DFT results

Hf3Ge [Pm-3m] / r²SCAN / magnetic moment per atom: 0.0 Bohr magnetons per atom
RhSn2 [Cmce] / r2SCAN+rVV10 / magnetic moment per atom: 0.0 Bohr magnetons per atom